At the r2SCAN+D3(BJ) level, Na2YScSeS3 [Pm, #6] shows an orientationally averaged electronic relative permittivity εr,∞ of 5.293 and a n_avg (long-wavelength limit, mean over directions) of 2.301.

According to EV93, Ca4Bi2O [I4/mmm] (+3% shear strain between [100] and [001]) (remark: doubtful) has an orientationally averaged electronic relative permittivity εr,∞ of 11.40 and a n_avg (long-wavelength limit, mean over directions) of 3.377.

At the DFT-PBEsol level, TlInSeCl6 [I-4, #82] shows an orientationally averaged electronic relative permittivity εr,∞ of 5.132 and a n_avg (long-wavelength limit, mean over directions) of 2.265.

At the DFT-PBEsol level, BeHgS2 [Cm, #8] (remark: doubtful) shows an orientationally averaged electronic relative permittivity εr,∞ of 7.581 and a n_avg (long-wavelength limit, mean over directions) of 2.753.

According to GAM, CsRbO2 [C2221, #20] has an orientationally averaged electronic relative permittivity εr,∞ of 3.009 and a n_avg (long-wavelength limit, mean over directions) of 1.735.

At the DFT-PBEsol level, La4Se3O4 [Amm2, #38] (-2.4% (010) biaxial strain, out-of-plane dimension fixed) (remark: doubtful: the k-mesh, or the interpolation on it, may be too coarse) shows an orientationally averaged electronic relative permittivity εr,∞ of 11.93.

At the DFT-PBEsol level, PbCd5Te3S3 [P1, #1] (remark: doubtful) shows an orientationally averaged electronic relative permittivity εr,∞ of 8.089 and a n_avg (long-wavelength limit, mean over directions) of 2.844.

According to DFT-r2SCAN, Tl2PtBr2Cl4 [I4/mmm] has an orientationally averaged electronic relative permittivity εr,∞ of 4.351 and a n_avg (long-wavelength limit, mean over directions) of 2.086.

At the r2SCAN+D3(BJ)-ATM level, Na2HgSiSe4 [I-42m] shows an orientationally averaged electronic relative permittivity εr,∞ of 5.447 and a n_avg (long-wavelength limit, mean over directions) of 2.334.

According to DFT-PBEsol, Mg4SnGeO8 [F-43m] has an orientationally averaged electronic relative permittivity εr,∞ of 3.594, a direction-averaged lattice contribution to the thermal conductivity at 300 K of 17.05 W/m-K, a κl,avg (300 K, no isotope scattering) of 17.53 W/m-K, a n_avg (long-wavelength limit, mean over directions) of 1.896 and a Δn (ne − no) of 0.000.

According to DFT-PBEsol, Cs3RbCu2P2 [Pm, #6] (-3.6% (100) biaxial strain, out-of-plane dimension fixed) (remark: doubtful) has an orientationally averaged electronic relative permittivity εr,∞ of 7.680 and a n_avg (long-wavelength limit, mean over directions) of 2.771.

At the DFT (LDA) level, AlHBr [Immm, #71] (remark: doubtful) shows an orientationally averaged electronic relative permittivity εr,∞ of 8.501 and a n_avg (long-wavelength limit, mean over directions) of 2.916.